r²SCAN predicts that YThCrCoSi₄ (011) (space group Pmmn, orthorhombic) has a surface energy per unit area of 1.6 J/m2. r²SCAN gives the (100) face of CaSc₂O₄ (calcium scandium oxide) (space group Fd3̄m, cubic) (remark: may be polar) a surface energy per unit area of 1.8 J/m2. r²SCAN predicts that the (001) surface of LiSbSe2 (space group Cm) (remark: may be polar) has a surface energy per unit area of 0.2 J/m2. r2SCAN+U predicts that SrGdMnFeO₆ (001) (space group P2₁, monoclinic) has a surface energy per unit area of 1.3 J/m2. r²SCAN predicts that the (011) surface of Cs4CuAu3Ge4S16 (space group Cmmm) (remark: may be polar) has a surface energy per unit area of 0.3 J/m2. r2SCAN+rVV10 predicts that KCu₂F₆ (011) (space group Ima2, orthorhombic) has a surface energy per unit area of 0.5 J/m2. r²SCAN gives Li₅BO₄ (010) (space group Pbca, orthorhombic) a surface energy per unit area of 0.7 J/m2. r²SCAN gives TlZn₂AuO₄ (101̄7) (space group R3̄m, rhombohedral) a surface energy per unit area of 0.8 J/m2. r²SCAN gives MgPt₃O₄ (011) (space group Cmmm, orthorhombic) a surface energy per unit area of 1.6 J/m2. r2SCAN+rVV10 predicts that needle-like strontium hafnium selenide (101) has a surface energy per unit area of 0.7 J/m2. r²SCAN predicts that Co₂HfGe (111) (space group Fm3̄m, cubic) has a surface energy per unit area of 2.4 J/m2. r²SCAN predicts that the (111) face of Ge₃N₄ (germanium(IV) nitride) (space group Fddd, orthorhombic) (remark: may be polar) has a surface energy per unit area of 1.5 J/m2. r2SCAN+U gives low-temperature tetragonal Pr₂NiO₄ (112) a surface energy per unit area of 1.1 J/m2. r2SCAN+rVV10 predicts that Mg₄TeSe₃ (112̄0) (space group R3m, rhombohedral) has a surface energy per unit area of 0.6 J/m2. When B2O3 (phase not stated) is measured, the mean surface energy is 0.096 J/m² (solid). r²SCAN predicts that the (111) surface of B2O3 (space group Cc) has a surface energy per unit area of 0.7 J/m2. r²SCAN gives Cs₆CaSn₈ (100) (space group Pa3̄, cubic) a surface energy per unit area of 0.2 J/m2.